Within transition-state theory on optB88-vdW//r2SCAN+rVV10, the reaction [C2H3O2]* + WF6 → F* + [C2H3O2]WF5 at a full inhibitor layer of acetic acid (bound by AcOH + OH* → C2H3O2* + H2O; 3.4 per nm²) on amorphous SiO2 with 4.1 OH per nm² (1.45 nm² cell, gas at 10 Pa) (remark: not checked against measurements; one patch of a glass that a learned potential made; the slab has a lower form; with estimated vibrations) is found to have a −k_B d ln k_des/d(1/T) of the gaseous product at 400 °C of 1.23 eV and a base-10 logarithm of the product desorption rate constant in s⁻¹ at 400 °C of 10.8.